DFT results

Q: What does rev-vdW-DF2 give for H2O(ads) on Mo(321) with an initial acetylacetonate coverage of 1.8 per nm² (1.67 nm² cell, acac: acetylacetonate) (remark: this method missed its lab check on clean surfaces; the layer has a lower arrangement that the search missed)?
A: The adsorption energy (negative values indicate binding) is -0.83 eV.

Q: What does r²SCAN+rVV10 give for Ru(EtCp)2 adsorbed on hydroxylated monoclinic HfO2(001), with 7.6 bridging OH per nm² (adsorbed as the whole molecule, 0.95 per square nanometre) (remark: not checked against measurements)?
A: The E_ads (negative for stable adsorption) is -1.10 eV.

Task: estimate the RPBE//rev-vdW-DF2 result for CH4 on Al-terminated Ni2Al3(10-11) (remark: the same calculation in rev-vdW-DF2 missed its lab check).
Answer: adsorption energy (negative values indicate binding) 0.05 eV

Task: estimate the r²SCAN+rVV10//rev-vdW-DF2 result for the Rh(CH2CHCH2)(CO)2 adsorbate on the Al/Rh-terminated RhAl(110) slab with a pre-existing Rh adlayer of 15.8 atoms nm⁻² (1.01 nm² of surface per periodic cell) (remark: the same calculation in rev-vdW-DF2 missed its lab check on clean surfaces; it may split as it lands).
Answer: adsorption energy (negative values indicate binding) -4.23 eV and weakening of adsorption relative to the clean surface (positive if weaker) -0.90 eV